Calculations on Ru2Ni2Ge3Si (Pm) with DFT-LDA yield a density of states N(E) averaged over approximately E_F ± 0.2 eV of 0.362 states/eV per atom.
Calculations on gamma-Nb4N3 (I4/mmm) (-1.5% strain applied along the [110] axis) with r²SCAN yield a density of states N(E) averaged over approximately E_F ± 0.2 eV of 0.365 states/eV per atom, a strain energy of 3.544 meV/atom and an axial stress under uniaxial loading (tensile positive) of -6.159 GPa.
With GGA-PBEsol, we obtain for Mg4Pt2PdZn (R-3m) a density of states N(E) averaged over approximately E_F ± 0.2 eV of 0.338 states/eV per atom, a G_H of 31.61 GPa, an E_Hill of 86.13 GPa, a C11 of 180.6 GPa, a C12 of 77.88 GPa and a C13 of 54.74 GPa.
With OFR2, we obtain for HfSb (P63/mmc) a density of states N(E) averaged over approximately E_F ± 0.2 eV of 0.374 states/eV per atom.
With AM05, we obtain for Nb2AlN (P6_3/mmc) a density of states N(E) averaged over approximately E_F ± 0.2 eV of 0.279 states/eV per atom.
Calculations on RbSbV2O6 (I-42m) (at 9 GPa) with LAK yield a density of states N(E) averaged over approximately E_F ± 0.2 eV of 0.326 states/eV per atom, a spin polarization near the Fermi level of 100 % and a largest atomic spin magnetic moment of 1.088 μB.
With vdW-DF-cx, we obtain for Mn2Pt3Au3 (Pmmm) a density of states N(E) averaged over approximately E_F ± 0.2 eV of 0.238 states/eV per atom, a spin polarization near the Fermi level of 62.67 % and a largest atomic spin magnetic moment of 3.958 μB.
Calculations on Y2Ni3MnGe4 (P-4m2) ((001)-plane biaxial strain: -1.6%) with r²SCAN yield a density of states N(E) averaged over approximately E_F ± 0.2 eV of 0.447 states/eV per atom, a largest atomic spin magnetic moment of 3.658 μB and an average of the two in-plane principal stresses (tension taken as positive) of -2.744 GPa.
With r²SCAN, we obtain for Rh2GeAs (Pmc21) a density of states N(E) averaged over approximately E_F ± 0.2 eV of 0.172 states/eV per atom.
With GGA-PBEsol, we obtain for Fe3Ni2 (P4/mmm) (+1.6% strain applied along the [100] axis) a density of states N(E) averaged over approximately E_F ± 0.2 eV of 0.717 states/eV per atom, a spin polarization near the Fermi level of -16.61 %, a largest atomic spin magnetic moment of 2.556 μB, a strain energy of 2.849 meV/atom and an axial stress under uniaxial loading (tensile positive) of 4.500 GPa. Experiment gives unstrained Fe0.6Ni0.4 (alloy, Fm-3m) an ordered moment of 2.44 μB (polycrystal, for Fe, 298 K, disordered, neutron scattering).
Calculations on Hf2B3 (Cmcm) with MS-PBEl yield a density of states N(E) averaged over approximately E_F ± 0.2 eV of 0.305 states/eV per atom.
With GGA-PBEsol, we obtain for SrMgGa4 (P-6m2) a density of states N(E) averaged over approximately E_F ± 0.2 eV of 0.271 states/eV per atom.
Calculations on MoMn2AlB4 (Pmmm) with rSCAN yield a density of states N(E) averaged over approximately E_F ± 0.2 eV of 0.385 states/eV per atom, a spin polarization near the Fermi level of -37.27 % and a largest atomic spin magnetic moment of 2.138 μB.
Calculations on MgAg5 (P-62m) with GGA-PBEsol yield a density of states N(E) averaged over approximately E_F ± 0.2 eV of 0.278 states/eV per atom.
Calculations on SrAg3Al2 (P6/mmm) ([0001] axis strained by +3%, remaining dimensions unchanged) with GGA-PBEsol yield a density of states N(E) averaged over approximately E_F ± 0.2 eV of 0.461 states/eV per atom and an axial stress under uniaxial loading (tensile positive) of 3.906 GPa.
With optB88-vdW, we obtain for Ca2Ga6SiGe (Amm2) a density of states N(E) averaged over approximately E_F ± 0.2 eV of 0.257 states/eV per atom.